DFT results

CdPd5As [P4/mmm]; DFT-PBEsol; density of electronic states g(E) within roughly 0.4 eV on either side of the Fermi level 0.383 states/eV per atom
W3MoTe8 [Pm]; r2SCAN+rVV10; density of electronic states g(E) within roughly 0.4 eV on either side of the Fermi level 0.270 states/eV per atom
CoNiSi2 [Pmc21], Sn substituting for Si (next to 4 Co, 2 Ni and 2 Si), 1 in 16; r2SCAN+rVV10; density of electronic states g(E) within roughly 0.4 eV on either side of the Fermi level 0.303 states/eV per atom
SnSi2Ge3 [P3m1], substitutional B on the Si site (site 2 of 2), 1 in 8; PW91; density of electronic states g(E) within roughly 0.4 eV on either side of the Fermi level 0.096 states/eV per atom
HfZrTi2Si8 [Cm], Ta substituting for Ti, 1 in 4; DFT-PBEsol; density of electronic states g(E) within roughly 0.4 eV on either side of the Fermi level 0.328 states/eV per atom
GST-124 [R-3m], neutral Te on the Sb site, 28-atom cell; DFT-r2SCAN; density of electronic states g(E) within roughly 0.4 eV on either side of the Fermi level 0.412 states/eV per atom
NbZr2CN2 [Cm]; DFT-r2SCAN; density of electronic states g(E) within roughly 0.4 eV on either side of the Fermi level 0.441 states/eV per atom
Sc2CoLi [Fm-3m], neutral Li on the Sc site, 32-atom cell; r2SCAN+rVV10; density of electronic states g(E) within roughly 0.4 eV on either side of the Fermi level 0.656 states/eV per atom